Simulation summary

Formula	Theory	Remark	Single-path hopping rate in the most favourable direction at 25 °C [s⁻¹]	Single-path hopping rate in the most favourable direction at 100 °C [s⁻¹]	Single-path hopping rate in the most favourable direction at 250 °C [s⁻¹]	Single-path hopping rate in the most favourable direction at 400 °C [s⁻¹]
Al/Mo(211) (single adatom)	transition-state theory on PBEsol with r2SCAN+rVV10's prefactor	the same calculation in r2SCAN+rVV10 missed its lab check on barriers	310000	8.4e+06	3.7e+08	3e+09